First-principles data

wurtzite AlN alloyed with Ga and Gd at 16.7% and 16.7% of the cation sites, respectively, cell relaxed to zero stress, single Al32Ga8Gd8N48 SQS, lowest-energy polarization inversion path found with no imposed uniformity, 48 f.u.
functional: r2SCAN+rVV10
remark: 4f levels left out
volume per cation at the transition state: 23.74 Å3
axial ratio c/a at the transition state: 1.592
calculated band gap (at the transition state): 2.9 eV

polar o-HfO2 co-doped on the cation sublattice with Ca (6.25%) and Ta (12.5%), zero stress, one Hf26Ta4Ca2O64 SQS supercell, coherent switching, oxygen moving across the cation planes, Pbcm pathway
functional: r2SCAN+rVV10
volume per cation at the transition state: 32.52 Å3
calculated band gap (at the transition state): 3.7 eV

vacancy-compensated Ba-doped Pca2₁ Hf0.5Zr0.5O2, Ba on 3.12% of cation sites and vacancies on 1.56% of O sites, (111) film with εxx = εyy = +3% in the film plane, one Zr16Hf15BaO63 SQS supercell, homogeneous reversal via space group Pbcm, O atoms traversing the cation planes
functional: r2SCAN+rVV10
volume per cation at the transition state: 34.43 Å3
calculated band gap (at the transition state): 4.1 eV

Ti-doped polar orthorhombic Hf0.5Zr0.5O2 (Pca2₁) with Ti on 12.5% of cation sites, +2% biaxial strain relative to the polar phase's (001) plane, lowest-energy orientation for this phase, one Hf14Zr14Ti4O64 SQS cell
functional: r2SCAN+rVV10
cell volume normalized per cation site: 33.73 Å3
mean biaxial stress (tension positive): 4.3 GPa

indium-doped wurtzite ZnO (12.5% of the cation sites) with 6.25% compensating cation vacancies, cell relaxed to zero stress, single Zn39In6O48 SQS, lowest-energy polarization inversion path found with no imposed uniformity, 48 f.u.
functional: r2SCAN+rVV10
volume per cation at the transition state: 23.75 Å3
axial ratio c/a at the transition state: 1.458
calculated band gap (at the transition state): 1.1 eV

rock salt Zn0.67Mg0.33O with Si on 4.17% of the cation sites and compensating vacancies on 4.17% of the cation sites, stress-free, one quasi-random Zn28Mg16Si2O48 cell
functional: r2SCAN+rVV10
cell volume normalized per cation site: 18.75 Å3

orthorhombic Pca2_1 Hf0.5Zr0.5O2 with Al and Ti on 6.25% and 3.12% of the cation sites and compensating V_O on 1.56% of the O sites, zero stress, one Zr15Hf14Al2TiO63 SQS supercell, coherent switching, oxygen moving across the cation planes, Pbcm pathway
functional: r2SCAN+rVV10
volume per cation at the transition state: 32.31 Å3
calculated band gap (at the transition state): 3.4 eV

rock salt ZnO with Li on 25% of the cation sites and Al on 25% of the cation sites, stress-free, one quasi-random Zn24Li12Al12O48 cell
functional: r2SCAN+rVV10
cell volume normalized per cation site: 17.78 Å3

monoclinic HfO2, space group P21/c, doped with barium (6.25% of cation sites) and containing 3.12% compensating oxygen vacancies, 0% biaxial strain relative to the polar phase's (111) plane, lowest-energy orientation for this phase, one Hf30Ba2O62 SQS cell
functional: r2SCAN+rVV10
remark: the monoclinic phase is strongly distorted
cell volume normalized per cation site: 35.29 Å3
mean biaxial stress (tension positive): 1.1 GPa

vacancy-compensated Be-doped Pca2₁ ZrO2, Be on 3.12% of cation sites and vacancies on 1.56% of O sites, -2% biaxial strain relative to the polar phase's (001) plane, lowest-energy orientation for this phase, one Zr31BeO63 SQS cell
functional: r2SCAN+rVV10
cell volume normalized per cation site: 33.82 Å3
mean biaxial stress (tension positive): -0.3 GPa

wurtzite AlN alloyed with Be and Zr at 8.33% and 8.33% of the cation sites, respectively, cell relaxed to zero stress, single Al40Be4Zr4N48 SQS, lowest-energy polarization inversion path found with no imposed uniformity, 48 f.u.
functional: r2SCAN+rVV10
volume per cation at the transition state: 21.41 Å3
axial ratio c/a at the transition state: 1.579
calculated band gap (at the transition state): 2.8 eV

polar orthorhombic (Pca21) Hf0.5Zr0.5O2 with Sc on 6.25% of the cation sites and Cl on 3.12% of the anion sites, zero stress, one Hf15Zr15Sc2O62Cl2 SQS supercell, coherent switching, oxygen moving across the cation planes, Pbcm pathway
functional: r2SCAN+rVV10
volume per cation at the transition state: 33.36 Å3
calculated band gap (at the transition state): 4.4 eV

polar o-ZrO2 co-doped on the cation sublattice with La (6.25%) and Ta (6.25%), biaxially strained (+2%) (001) film, single Zr28La2Ta2O64 SQS, coherent polarization reversal through the tetragonal structure
functional: r2SCAN+rVV10
remark: the tetragonal structure is distorted
volume per cation at the transition state: 35.82 Å3
calculated band gap (at the transition state): 4.3 eV

wurtzite Zn0.67Mg0.33O with Ti on 4.17% of the cation sites and compensating vacancies on 4.17% of the cation sites, stress-free, one quasi-random Zn28Mg16Ti2O48 cell, uniform polarization reversal through the layered hexagonal structure
functional: r2SCAN+rVV10
volume per cation at the transition state: 22.60 Å3
axial ratio c/a at the transition state: 1.362
calculated band gap (at the transition state): 2.4 eV

layered hexagonal (held flat) AlN with C on 4.17% of the anion sites and O on 4.17% of the anion sites, relaxed lattice, Al48C2N44O2 simulation cell
functional: r2SCAN+rVV10
cell volume normalized per cation site: 19.51 Å3
lattice parameter ratio c/a: 1.263

non-polar Pbcn phase of Hf0.5Zr0.5O2 with 6.25% of the cations replaced by Y and 6.25% by Ta, -2% biaxial strain relative to the polar phase's (001) plane, lowest-energy orientation for this phase, one Hf14Zr14Y2Ta2O64 SQS cell
functional: r2SCAN+rVV10
cell volume normalized per cation site: 36.47 Å3
mean biaxial stress (tension positive): -2.7 GPa

polar orthorhombic Hf0.5Zr0.5O2 (space group Pca2₁), -2% biaxial strain relative to the polar phase's (101) plane, lowest-energy orientation for this phase, one Hf16Zr16O64 SQS cell
functional: r2SCAN+rVV10
cell volume normalized per cation site: 32.74 Å3
mean biaxial stress (tension positive): -8.5 GPa

wurtzite GaN alloyed with Sr and Hf at 12.5% and 12.5% of the cation sites, respectively, fully relaxed, one Ga36Sr6Hf6N48 SQS, uniform switching through the layered hexagonal (P6_3/mmc) structure
functional: r2SCAN+rVV10
volume per cation at the transition state: 24.92 Å3
axial ratio c/a at the transition state: 1.372
calculated band gap (at the transition state): 1.2 eV